DFT (r2SCAN) gives Ga2Ba3O6 (I4/mmm) (external pressure of 10 GPa) a relative change in volume ΔV/V0 of -7.352 %. hybrid DFT (HSE06) predicts that Ca2SiSe4 (Cmmm) has a theoretical Eg^dir of 0.875 eV and an optical transition energy (median) of 6.228 eV. DFT (r2SCAN) gives Nb4VCu5 (P4/mmm) a DOS near EF (about ±0.2 eV) of 0.862 states/eV per atom. hybrid DFT (HSE06) gives GaAgNi4 (Cmmm) a Hill-averaged shear modulus GH of 48.38 GPa, a Hill Young's modulus EH of 132.6 GPa, a polycrystalline Poisson's ratio ν (Hill average) of 0.370, an isotropic aggregate VP of 4.988 km s⁻¹, a speed of sound (shear waves, polycrystal) of 2.263 km s⁻¹ and a Debye temperature derived from elastic moduli of 331.0 K. DFT (r2SCAN) gives WV2Ti (Immm) (biaxially strained by -1% in the (100) plane) an average volume per atom of 14.6 Å³ per atom. hybrid DFT (HSE06) predicts that ReAu3Cu (C2/c) (-1% biaxial strain in the (100) plane) has a theoretical band-gap energy of 0.00 eV. MACE-MPA-0 (machine-learned potential) gives SrAg2O2 (P-3m1) (fixed Na2SrO2 cell) a compression modulus of 104 GPa. hybrid DFT (HSE06) gives Nb12TiTa2 (I4/m) (uniaxial strain ε = -0.75% along [001]) a theoretical band-gap energy of 0.00 eV.